Calculated properties

crystal  symmetry  case  method  result
BiPd  Cmc21  -  DFT (PBE)  maximum first-shell bond length around palladium 3.323 Å
FePtPdNi  Pmmm  -3.6% biaxial strain in the (001) plane  DFT (PBE)  maximum first-shell bond length around palladium 2.734 Å; strain perpendicular to the (001) plane 3.985 %
PtPdSi2  Pmn21  biaxially strained by +2% in the (001) plane  DFT (r2SCAN)  maximum first-shell bond length around palladium 2.932 Å; strain perpendicular to the (001) plane -1.905 %
Ti2TaPd3Ge3  Amm2  +3% biaxial strain in the (100) plane  DFT (r2SCAN)  maximum first-shell bond length around palladium 3.169 Å; strain perpendicular to the (100) plane -3.669 %